Computed values

## trigonal BaScP2O8 (P-3m1), neutral hydrogen interstitial, relative to the pure elements, supercell of 36 atoms
GGA-PBEsol results
formation energy E_f: -2.71 eV

## tetragonal Pt4GaSi (P4/mmm), germanium on the gallium site, site fraction 1/4
r2SCAN meta-GGA results
energy of substitution: 0.63 eV

## HoCoGe2 (Cmcm)
PET-OMat-S (machine-learned potential) results
average volume per atom: 17.7 A^3/atom

## Hf2Zr2Ni3As8 (P-4m2), Si substituting for As (site 3 of 4), 12.5% Si
r2SCAN meta-GGA results
cell parameter a: 3.814 angstrom
c-axis length: 17.31 angstrom
doped-site bond distance d_avg, averaged over the 2 nearest neighbours: 2.198 angstrom
volumetric strain based on volume per atom: -0.508 %

## hexagonal WCoGe (10-10) surface (P-62m), t_film = 20.7 Å
GGA-PBEsol results
surface energy γ: 2.69 J m⁻²

## orthorhombic ordered Cs2Rb0.5K0.25Na0.25As (Imm2)
GGA-PBEsol results
mass density: 3.898 g/cm^3
average nearest-neighbor distance ⟨d_NN⟩: 3.550 angstrom
cell parameter a: 5.872 angstrom
lattice parameter b: 22.73 angstrom
c-axis length: 10.19 angstrom
average nearest-neighbor distance around K (CN = 3): 3.470 angstrom

## trigonal Ga5AlAsSb5 (P3m1), indium on the gallium site (site 2 of 5), site fraction 1/15
GGA-PBEsol results
theoretical energy of the lowest unoccupied state relative to the highest occupied state: 0.000 eV

## Cr2GaC MAX phase (P63/mmc), mercury on the gallium site, site fraction 1/8
mBEEF results
average DOS within approximately ±0.4 eV of the Fermi level: 0.576 states/eV per atom
degree of spin polarisation around E_F: 35.94 %
total spin magnetic moment of the cell: 22.12 μ_B
highest spin magnetic moment among all atomic sites: 2.323 μ_B

## triclinic TaV3O10 (P1)
r2SCAN meta-GGA results
mass density: 5.451 g/cm^3
average nearest-neighbor distance ⟨d_NN⟩: 1.746 angstrom
cell parameter a: 4.718 angstrom
lattice parameter b: 5.369 angstrom
c-axis length: 6.511 angstrom
average nearest-neighbor distance around Ta (CN = 6): 1.994 angstrom

## NaLa2RuO6 (P21/c)
optB88-vdW results
remark: not the ground state
theoretical widest gap in the density of states around E_F: 0.396 eV
theoretical energy of the lowest unoccupied state relative to the highest occupied state: 0.396 eV

## monoclinic B4NP2As (010) surface (Cm), t_film = 4.6 Å
TM results
electron affinity: 5.63 eV

## orthorhombic ordered PbSe0.4Te0.6 (100) surface (Immm), t_film = 4.4 Å
r2SCAN meta-GGA results
remark: doubtful: the cells may differ in a second way, such as a distortion that only some of them made, so their differences needn't come from the stated change
IP: 4.70 eV